{"compound": "Eu3In4Pd4", "space_group": "I-43m", "method": "MACE-MPA-0 (machine-learned potential)", "wavenumber of the lowest-lying optical phonon at the Brillouin zone centre (negative if imaginary) [cm-1]": 32.12}
{"compound": "Zr5Al2C3", "space_group": "R-3m", "method": "PET-OMat-S (machine-learned potential)", "wavenumber of the lowest-lying optical phonon at the Brillouin zone centre (negative if imaginary) [cm-1]": 56.78}
{"compound": "hexagonal CrSi2", "method": "optB88-vdW", "wavenumber of the lowest-lying optical phonon at the Brillouin zone centre (negative if imaginary) [cm-1]": 208.3}
{"compound": "As2Be2Ca", "space_group": "P-3m1", "system": "ε = +2% along [0001], all other strain components zero", "method": "PET-OMAD-S+D3(BJ) (machine-learned potential)", "wavenumber of the lowest-lying optical phonon at the Brillouin zone centre (negative if imaginary) [cm-1]": 94.67}
{"compound": "HfO8Sn2Zr", "space_group": "I-4", "method": "SevenNet-0 (machine-learned potential)", "wavenumber of the lowest-lying optical phonon at the Brillouin zone centre (negative if imaginary) [cm-1]": -26.52}
{"compound": "C3HfSi3Sn", "space_group": "Cm", "method": "PET-OMat-S (machine-learned potential)", "wavenumber of the lowest-lying optical phonon at the Brillouin zone centre (negative if imaginary) [cm-1]": 70.69}
{"compound": "MgSn3", "space_group": "P63/mmc", "method": "PET-OMat-S (machine-learned potential)", "wavenumber of the lowest-lying optical phonon at the Brillouin zone centre (negative if imaginary) [cm-1]": 28.41}
{"compound": "Co2FeNi", "space_group": "P-6m2", "method": "SevenNet-l3i5 (machine-learned potential)", "wavenumber of the lowest-lying optical phonon at the Brillouin zone centre (negative if imaginary) [cm-1]": 116.6}
{"compound": "BiO3Ru", "space_group": "R3m", "method": "SevenNet-0 (machine-learned potential)", "remark": "doubtful: it relaxed to a cell whose proportions differ from the given one's by over 8%", "wavenumber of the lowest-lying optical phonon at the Brillouin zone centre (negative if imaginary) [cm-1]": -75.86}
{"compound": "NbP", "space_group": "I41md", "method": "optB88-vdW", "wavenumber of the lowest-lying optical phonon at the Brillouin zone centre (negative if imaginary) [cm-1]": 175.6}
{"compound": "C7NbSi6", "space_group": "R3m", "method": "SevenNet-0 (machine-learned potential)", "wavenumber of the lowest-lying optical phonon at the Brillouin zone centre (negative if imaginary) [cm-1]": 74.18}
{"compound": "AuClGaN", "space_group": "R3m", "method": "PET-OMAD-S (machine-learned potential)", "wavenumber of the lowest-lying optical phonon at the Brillouin zone centre (negative if imaginary) [cm-1]": -83.76}
{"compound": "Mo4S7Se", "space_group": "P3m1", "method": "SevenNet-l3i5+D3(BJ) (machine-learned potential)", "wavenumber of the lowest-lying optical phonon at the Brillouin zone centre (negative if imaginary) [cm-1]": 13.69}
{"compound": "O6Pb2TaY", "space_group": "Amm2", "method": "DFT (PBE)", "wavenumber of the lowest-lying optical phonon at the Brillouin zone centre (negative if imaginary) [cm-1]": 44.86}
{"compound": "SnSiO4", "space_group": "Cmmm", "system": "+1.5% biaxial strain in the (010) plane, other dimensions held", "method": "DFT (PBEsol)", "wavenumber of the lowest-lying optical phonon at the Brillouin zone centre (negative if imaginary) [cm-1]": 159.0, "direction-averaged optical dielectric constant": 4.239, "directionally averaged long-wavelength refractive index": 2.059}
{"compound": "β-Mg2Si", "method": "DFT (PBEsol)", "wavenumber of the lowest-lying optical phonon at the Brillouin zone centre (negative if imaginary) [cm-1]": 256.8}